Cu2LaZn4 (space group I4/mmm, No. 139), (101)-oriented surface, 4.0 Å slab by HSE06 -> electron work function 4.20 eV
O6Pd2Ru (space group P-31m, No. 162) by HLE17 -> N(E) within ~0.4 eV of EF 0.795 states/eV per atom, maximum site-projected spin moment 0.006 μ_B